Computed values

- trigonal AlCsMo$_{2}$O$_{8}$ in #164, neutral Al-on-Mo antisite, 36 atoms per supercell, pure elements as reference: DFT-r2SCAN (remark: doubtful: it includes the strain energy of another functional's geometry) formation enthalpy 5.15 eV
- InTe, neutral Te vacancy in a sheet, 36-atom simulation cell, Te-rich chemical potentials: DFT-r2SCAN (remark: doubtful: it includes the strain energy of another functional's geometry) formation enthalpy 2.26 eV
- trigonal AlGa$_{3}$In$_{2}$N$_{6}$ in #156, neutral N vacancy (site 2 of 6), 36 atoms per supercell, pure elements as reference: MACE-MPA-0 (machine-learned potential) formation enthalpy 2.46 eV
- GaAl2BN4 in Aem2, neutral Ga vacancy, 32-atom cell, from the pure elements: PBEsol+D3 (remark: doubtful: it includes the strain energy of another functional's geometry) formation enthalpy 6.69 eV
- monoclinic AlLu$_{4}$NbO$_{10}$ in #9, neutral O vacancy (site 4 of 10), 32 atoms per supercell, pure elements as reference: DFT-r2SCAN formation enthalpy 6.49 eV
- hexagonal HgS$_{2}$Zn in #186, neutral Cu interstitial, 32 atoms per supercell, pure elements as reference: SevenNet-0 (machine-learned potential) formation enthalpy 0.76 eV
- monoclinic Ge$_{5}$Si$_{4}$Sn in #8, neutral Ge vacancy (next to 4 Si), 30 atoms per supercell, pure elements as reference: MACE-MPA-0 (machine-learned potential) formation enthalpy 1.20 eV
- MgTiO3 in P-1, neutral Mg interstitial, 30-atom cell, from the pure elements: DFT-r2SCAN formation enthalpy 1.55 eV